DFT results

Formula; Space group; Method; V/N [A^3/atom]
Mo2RuSi; Immm; r2SCAN; 14.0
TiTaVO6; P42nm; r2SCAN+U; 10.9
Rb4GeS4; P42/nmc; r2SCAN+rVV10; 31.8
Ag6Zn2Ga3; R-3m; r2SCAN; 16.6